{"compound": "NiGaGe", "space_group": "Cmce", "method": "DFT-r2SCAN", "modulus of elasticity in shear [GPa]": 68, "elastic modulus (E) [GPa]": 174}
{"compound": "La4Gd12Al16O47", "space_group": "Pm", "method": "DFT-r2SCAN", "modulus of elasticity in shear [GPa]": 120, "elastic modulus (E) [GPa]": 299}